First-principles data

Task: estimate the r²SCAN+rVV10//rev-vdW-DF2 result for TiF4(ads) → TiF3(ads) + F(ads) on C54 TiSi2(111) (Si termination, CH3 precoverage 8.8 nm⁻²) (surface cell area 1.36 nm²) (remark: the same calculation in rev-vdW-DF2 missed its lab check on clean surfaces' barriers; the surface itself rearranges; the layer rearranges into a higher form than its reference, and a lower one may exist; may include a further rebuilding of the surface; DFT didn't follow the whole path).
Answer: forward barrier E_a,fwd, referenced to the adsorbed reactant 1.13 eV, transition-state energy referenced to the vapor-phase reactant 0.79 eV and difference in gas-referenced transition-state energy between the covered and clean surfaces (covered − clean) 0.91 eV

Task: estimate the r²SCAN+rVV10//rev-vdW-DF2 result for surface decomposition of HCO* to CO* + H* on the Si termination of Mo5Si3(110) (remark: the same calculation in rev-vdW-DF2 missed its lab check).
Answer: forward barrier E_a,fwd, referenced to the adsorbed reactant 0.76 eV

Q: What does RPBE//rev-vdW-DF2 give for MoO2Br2(a) → MoO2Br(a) + Br(a) on the Mo(110) surface with a preadsorbed zinc density of 14.3 atoms/nm² (surface cell area 1.12 nm²) (remark: the top lies below the separated reactants or products)?
A: The forward barrier E_a,fwd, referenced to the adsorbed reactant is -0.03 eV and the transition-state energy referenced to the vapor-phase reactant is 0.04 eV.

Task: estimate the optB88-vdW//rev-vdW-DF2 result for the dissociation of adsorbed AlH(CH3)2 into adsorbed AlH(CH3) and CH3 on the Al/Ni-terminated NiAl(110) surface bearing 1.2 N,N'-diisopropylacetamidinate (iPr-amd) per nm² (1.64 nm² cell, iPr-amd: N,N'-diisopropylacetamidinate) (remark: the same calculation in rev-vdW-DF2 missed its lab check on clean surfaces' barriers).
Answer: forward barrier E_a,fwd, referenced to the adsorbed reactant 0.50 eV, activation energy of the reverse reaction from the separately adsorbed products 0.14 eV and transition-state energy referenced to the vapor-phase reactant -1.26 eV

Q: What does optB88-vdW//rev-vdW-DF2 give for the transfer of one chlorine atom from AlCl3* to the surface, leaving AlCl2*, on Br-modified Al3Sc(111) (Al/Sc-terminated, 7.7 preadsorbed Br/nm²) (surface cell area 1.16 nm²) (remark: the same calculation in rev-vdW-DF2 missed its lab check on clean surfaces' barriers; the saddle has no imaginary mode on a rigid slab)?
A: The forward barrier E_a,fwd, referenced to the adsorbed reactant is 1.31 eV and the transition-state energy referenced to the vapor-phase reactant is 0.57 eV.

Task: estimate the rev-vdW-DF2 result for the reaction Ru(Me-amd)2(CO)2* → Ru(Me-amd)(CO)2* + Me-amd* on Ru(10-15) precovered with 5.9 Al per nm² (1.69 nm² cell, Me-amd: N,N'-dimethylacetamidinate) (remark: this method missed its lab check on clean surfaces' barriers; DFT didn't follow the whole path).
Answer: forward barrier E_a,fwd, referenced to the adsorbed reactant 0.06 eV and transition-state energy referenced to the vapor-phase reactant -4.10 eV

Task: estimate the RPBE//rev-vdW-DF2 result for Pt(cyclo-C(CH2)CHCHCHCH)* → Pt* + cyclo-C(CH2)CHCHCHCH* on Pt(111) (remark: an adsorbate's ring lies on the surface, and has nearly left its metal).
Answer: forward barrier E_a,fwd, referenced to the adsorbed reactant 0.57 eV

Q: What does RPBE//rev-vdW-DF2 give for the reaction SiH2Cl2* → SiH2Cl* + Cl* on Co/Si-terminated CoSi2(110) (remark: it probably has a faster way to split; the reactant is unbound in this method, so this means little)?
A: The forward barrier E_a,fwd, referenced to the adsorbed reactant is 0.73 eV.